Calculated properties

## YAu₂Si (space group Cmcm, #63)
DFT (r2SCAN) results
density ρ: 11.15 g/cm3
energy relative to competing phases: 45 meV atom⁻¹
cohesive energy per atom: 4.62 eV/atom
electronic DOS g(E_F): 0.36 per eV per atom

## Hf₄N₃ (space group R3m, #160)
DFT (r2SCAN) results
density ρ: 13.57 g/cm3
energy relative to competing phases: 53 meV atom⁻¹
cohesive energy per atom: 7.39 eV/atom
electronic DOS g(E_F): 0.38 per eV per atom

## Hf₃Rh₂C₂ (space group P3̄m1, #164)
DFT (r2SCAN) results
density ρ: 12.52 g/cm3
energy relative to competing phases: 346 meV atom⁻¹
cohesive energy per atom: 7.11 eV/atom
electronic DOS g(E_F): 0.48 per eV per atom

## niobium digermanide (NbGe₂) (space group I4/mmm, #139)
DFT (r2SCAN) results
density ρ: 8.11 g/cm3
energy relative to competing phases: 85 meV atom⁻¹
cohesive energy per atom: 4.97 eV/atom
electronic DOS g(E_F): 0.29 per eV per atom
observed: NbGe2 (CrSi2 type, P6222): density = 8.295 g/cm³ (X-ray density)

## La5Si3 (space group P63/mcm)
DFT (r2SCAN) results
density ρ: 5.36 g/cm3
energy relative to competing phases: 31 meV atom⁻¹
cohesive energy per atom: 4.85 eV/atom
electronic DOS g(E_F): 0.69 per eV per atom
observed: La5Si3 (I4/mcm): density = 5.828 g/cm³ (X-ray)

## MoCoP (space group Pnma, #62)
DFT (r2SCAN) results
density ρ: 8.61 g/cm3
energy relative to competing phases: -84 meV atom⁻¹
cohesive energy per atom: 5.14 eV/atom
electronic DOS g(E_F): 0.36 per eV per atom

## MoZnAl₂ (space group I4̄m2, #119)
DFT (r2SCAN) results
density ρ: 6.17 g/cm3
energy relative to competing phases: -16 meV atom⁻¹
cohesive energy per atom: 3.87 eV/atom
electronic DOS g(E_F): 0.06 per eV per atom

## Co2TaGa (space group Fm-3m)
DFT (r2SCAN) results
density ρ: 11.85 g/cm3
energy relative to competing phases: -111 meV atom⁻¹
cohesive energy per atom: 5.43 eV/atom
electronic DOS g(E_F): 0.18 per eV per atom

## SrAuGa (space group Imm2, #44)
DFT (r2SCAN) results
density ρ: 8.21 g/cm3
energy relative to competing phases: -19 meV atom⁻¹
cohesive energy per atom: 3.41 eV/atom
electronic DOS g(E_F): 0.49 per eV per atom

## Sr3Al2As4 (space group C2/c)
r²SCAN+rVV10 results
density ρ: 4.27 g/cm3
energy relative to competing phases: -42 meV atom⁻¹
cohesive energy per atom: 4.01 eV/atom
observed: density = 4.259 g/cm³ (monoclinic, 200 K, from X-ray cell)

## Ba₂Ga₃Ge (space group P6̄m2, #187)
DFT (r2SCAN) results
density ρ: 5.44 g/cm3
energy relative to competing phases: 31 meV atom⁻¹
cohesive energy per atom: 3.35 eV/atom
electronic DOS g(E_F): 0.55 per eV per atom

## Rh2Si (space group Pnma)
DFT (r2SCAN) results
density ρ: 9.86 g/cm3
energy relative to competing phases: -33 meV atom⁻¹
cohesive energy per atom: 5.93 eV/atom
electronic DOS g(E_F): 0.75 per eV per atom
observed: density = 9.899 g/cm³ (PbCl2 type, X-ray density)

## calcium scandate (CaSc₂O₄) (space group Pnma, #62)
DFT (r2SCAN) results
density ρ: 3.92 g/cm3
energy relative to competing phases: -17 meV atom⁻¹
cohesive energy per atom: 6.76 eV/atom
observed: density = 3.89 g/cm³

## La₄CoSn (space group F4̄3m, #216)
DFT (r2SCAN) results
density ρ: 6.86 g/cm3
energy relative to competing phases: 133 meV atom⁻¹
cohesive energy per atom: 4.23 eV/atom
electronic DOS g(E_F): 1.10 per eV per atom

## L1₀-ordered AgAu
DFT (r2SCAN) results
density ρ: 14.58 g/cm3
energy relative to competing phases: -6 meV atom⁻¹
cohesive energy per atom: 3.22 eV/atom
electronic DOS g(E_F): 0.26 per eV per atom

## Y2Ge (space group Cmcm)
DFT (r2SCAN) results
density ρ: 5.21 g/cm3
energy relative to competing phases: 77 meV atom⁻¹
cohesive energy per atom: 4.80 eV/atom
electronic DOS g(E_F): 0.27 per eV per atom